Calculated properties

Task: estimate the HSE06@PBE result for AlGa$_5$N$_6$ (P31m) (under uniaxial strain of +2% in the [11$\bar{2}$0] direction, other dimensions fixed).
Answer: calculated lowest direct band-gap energy E$_{dir}$ 3.139 eV

Q: What does rVV10 give for ordered W$_{0.5}$Mo$_{0.5}$SeTe (P$\bar{6}$m2) (under uniaxial strain of +2.25% in the [1$\bar{1}$00] direction, other dimensions fixed) (remark: doubtful)?
A: The directionally averaged hole effective mass (harmonic mean) is 1.021 mₑ.